Simulation summary

Within HSE06 hybrid DFT, TaGe2 (space group Pnma, orthorhombic) is found to have a ΔEf of -0.21 eV atom⁻¹.

Within DFT (PBEsol), SrNiPtSn2 (space group P4/nmm, tetragonal) is found to have a ΔEf of -0.63 eV atom⁻¹.

Within HSE06 hybrid DFT, Ge2Sn4Se5Te (space group P3m1) (remark: doubtful: it includes the strain energy of another functional's geometry) is found to have a ΔEf of -0.29 eV atom⁻¹.

WMo2S2Se4 (space group Cm, monoclinic) was studied in MS-B86bl (remark: doubtful: it includes the strain energy of another functional's geometry), where its ΔEf equals -0.61 eV atom⁻¹.

Within HSE06 hybrid DFT, BiAsS (space group Pnma, orthorhombic) (remark: doubtful: it includes the strain energy of another functional's geometry) is found to have a ΔEf of -0.13 eV atom⁻¹.

ZrNbPd12Sb2 (space group I4/mmm, tetragonal) was studied in DFT (PBEsol), where its ΔEf equals -0.51 eV atom⁻¹.

Fe2AsTe (space group P6_3/mmc, hexagonal) was studied in rev-vdW-DF2 (remark: doubtful: it includes the strain energy of another functional's geometry), where its ΔEf equals 0.12 eV atom⁻¹.

Within optPBE-vdW, Cu2ZnGeTe4 (space group I-4) is found to have a ΔEf of -0.18 eV atom⁻¹.

InAl4NSb4 (space group R3m, rhombohedral) was studied in r2SCAN meta-GGA, where its ΔEf equals -0.07 eV atom⁻¹.

Within HSE06 hybrid DFT, Ag12Ga3Sn (space group P4/mmm, tetragonal) is found to have a ΔEf of -0.01 eV atom⁻¹.

TaNb2S3Se3 (space group P3m1) was studied in DFT-LDA (remark: doubtful: it includes the strain energy of another functional's geometry), where its ΔEf equals -1.02 eV atom⁻¹.

In6PN2Sb3 (space group Cm, monoclinic) was studied in N12, where its ΔEf equals 0.31 eV atom⁻¹.